First-principles data

r2SCAN run on Ba₂Ni₂Sn₂N [C2/m] finished: Ba 5p orbital occupancy per atom = 6.0, normalized first moment of the occupied Ba 5p projected density of states about EF = -13.69 eV, Ni 3d orbital occupancy per atom = 8.7, normalized first moment of the occupied Ni 3d projected density of states about EF = -2.20 eV, Sn 5s orbital occupancy per atom = 1.6, normalized first moment of the occupied Sn 5s projected density of states about EF = -7.37 eV
r2SCAN run on ScCo₆Ge₄Si₂ [P6/mmm] finished: principal component of the electric field gradient at the scandium site = -1.99 ×10²¹ V/m², scandium electric field gradient (EFG) asymmetry parameter = 0.00, unsigned quadrupole coupling constant (QCC) of Sc = 10.6 MHz, max. NQR freq. (Sc) = 2.27 MHz, principal component of the electric field gradient at the cobalt site = -1.99 ×10²¹ V/m², cobalt electric field gradient (EFG) asymmetry parameter = 0.64
r2SCAN+U+rVV10 run on Cs₃Ag₂MnCl₈ [P3̄m1] finished: plasma frequency = 0.77 eV, RMS Fermi velocity = 2.13 ×10⁵ m/s, ρ0 × λ = 187 ×10⁻¹⁶ Ω m², minimum unscreened plasma frequency = 0.09 eV, largest principal plasma frequency = 0.94 eV, figure of merit ρλ along the optimal transport axis = 125 ×10⁻¹⁶ Ω m²
r2SCAN+rVV10 run on La₅Bi₄Te [Immm] finished: La 5d partial density of states at the Fermi level per eV per La atom = 0.43, La 4f partial density of states at the Fermi level per eV per La atom = 0.066, Bi 6s partial density of states at the Fermi level per eV per Bi atom = 0.001, Bi 6p partial density of states at the Fermi level per eV per Bi atom = 0.079, Te 5s partial density of states at the Fermi level per eV per Te atom = 0.001, Te 5p partial density of states at the Fermi level per eV per Te atom = 0.036
r2SCAN run on Rh₂HfSi [Cmcm] finished: Rh 4d orbital occupancy per atom = 8.3, normalized first moment of the occupied Rh 4d projected density of states about EF = -2.85 eV, Hf 5d orbital occupancy per atom = 2.9, normalized first moment of the occupied Hf 5d projected density of states about EF = -2.67 eV, Si 3p orbital occupancy per atom = 2.7, normalized first moment of the occupied Si 3p projected density of states about EF = -4.28 eV
r2SCAN run on Rh₂TaGa [I4/mmm] finished: ε2^inter(0.5 eV) = 42, ε2^inter(0.75 eV) = 33, ε2^inter(1 eV) = 26, ε2^inter(1.25 eV) = 20, ε2^inter(1.5 eV) = 20, ε2^inter(2 eV) = 22
r2SCAN+rVV10 run on HfSbTe [Immm] finished: Te 5s orbital occupancy per atom = 1.7, normalized first moment of the occupied Te 5s projected density of states about EF = -11.50 eV, Te 5p orbital occupancy per atom = 4.3, normalized first moment of the occupied Te 5p projected density of states about EF = -3.13 eV
r2SCAN+rVV10 run on Rb₂ZnU₃S₈ [R3m] finished: principal component of the electric field gradient at the zinc site = 12.4 ×10²¹ V/m², zinc electric field gradient (EFG) asymmetry parameter = 0.00, unsigned quadrupole coupling constant (QCC) of Zn = 36.6 MHz, max. NQR freq. (Zn) = 11.0 MHz
r2SCAN+rVV10 run on Cs₂LiBiCl₆ [Fm3̄m] finished: ΔEf = -1.94 eV per atom
r2SCAN run on Y2Pd3Ge2 [C2/m] finished: Ge 4p orbital occupancy per atom = 3.0, normalized first moment of the occupied Ge 4p projected density of states about EF = -3.09 eV
r2SCAN+rVV10 run on PbSnSe₂ [P4/mmm] finished: absorption cross section per unit volume of a small sphere in water from 400 to 700 nm = 6.6 μm²/μm³, absorption cross section per unit volume of a small sphere in water from 700 to 1350 nm = 1.9 μm²/μm³
r2SCAN run on ScRhIrSn [I-4m2] finished: real part of the dielectric constant at a wavelength of 633 nm = 7.3, ε2 at 633 nm = 18